{"formula": "ErAgSn", "sg": "F-43m", "xc": "SevenNet-0 (machine-learned potential)", "volume [Å³/atom]": 25.3}
{"formula": "Cd4SSe3", "sg": "P3m1", "xc": "DFT (LDA)", "calculated band gap [eV]": 0.38}